Simulation summary

| compound | symmetry | system | functional | remark | result |
|---|---|---|---|---|---|
| Ti2GaSb3 | P-4m2, No. 115 | - | SCAN | doubtful: it includes the strain energy of another functional's geometry | formation energy -0.43 eV atom⁻¹ |
| Sc4GeSe2Te | P2/m | - | MACE-MPA-0 (machine-learned potential) | - | Hill shear modulus 44.21 GPa; VRH-averaged elastic modulus E 107.8 GPa; polycrystalline Poisson's ratio ν (Hill average) 0.219; longitudinal sound velocity v_l (polycrystalline) 4.923 km/s; aggregate shear-wave velocity V_S 2.951 km/s; Debye temperature from elastic wave velocities 346.9 K |
| TiCu3Zn4 | P4/mmm | - | rVV10 | - | DOS within ~0.2 eV of E_F 0.514 states/eV per atom |
| Nb4Ni4SiGe3 | I4mm | +0.75% uniaxial strain along [110] | r2SCAN | - | DOS within ~0.4 eV of E_F 0.697 states/eV per atom; energy difference ΔE with respect to the unstrained lattice 0.497 meV atom⁻¹; uniaxial normal stress (compression negative) 1.345 GPa |
| CsNdO2 | R-3m, No. 166 | at 8 GPa | SevenNet-0+D3(BJ) (machine-learned potential) | - | frequency of the lowest Γ-point optical mode (negative values denote imaginary frequencies) 66.64 cm-1 |
| NiCuAl2 | I-4m2 | - | r2SCAN | - | V/N 12.4 Å^3/atom |
| CuAu-type CuInS2 | - | +0.5% biaxial strain in the (001) plane | BEEF-vdW | - | frequency of the lowest Γ-point optical mode (negative values denote imaginary frequencies) 65.39 cm-1 |
| 2H-VTe2 | P63/mmc | - | r²SCAN+rVV10 | without LO-TO splitting | ω_max(Γ) 290 cm-1 |
| O1-NiO2 | P-3m1 | +1.6% uniaxial strain along [1-100], other dimensions held | LDA | doubtful: it relaxed to a cell whose proportions differ from the given one's by over 8% | energy difference ΔE with respect to the unstrained lattice 2.825 meV atom⁻¹; uniaxial normal stress (compression negative) 6.029 GPa |
| PdGe | R-3m, No. 166 | - | r²SCAN+SOC | - | DOS within ~0.2 eV of E_F 0.395 states/eV per atom; average v_F 9.202 10⁵ m/s |
| Ti2SSe2Te | P3m1, No. 156 | - | rVV10 | without LO-TO splitting | ω_max(Γ) 321 cm-1 |
| AgAl7 | Pmmm | - | PBEsol | - | frequency of the lowest Γ-point optical mode (negative values denote imaginary frequencies) 69.41 cm-1; electron-phonon interaction constant lambda 0.508; electron MFP at 300 K 13.31 nm |